Simulation summary

- Si(111), with one Cl on each top Si atom, after adsorbing 5.2 Cl per nm², 1.15 nm² cell: HSE06//r²SCAN+rVV10 (remark: a rebuilt layer, which a real surface needn't reach; r2SCAN+rVV10 missed its lab check on level shifts) change in vacuum level on surface modification, aligned to the potential in the slab interior 0.08 eV